DFT results

Within DD-RSH-CAM, an O-for-S substitution in 3R-MoS2 in R3m (substitutional site 3a, coordination number 3 with Mo ligands, mean bond length at the site 2.40 Å) is found to have a nearest-neighbour O–Mo distance, charge state 0 of 2.05 Å and an O displacement from the ideal lattice site, charge state 0 of 0.52 Å.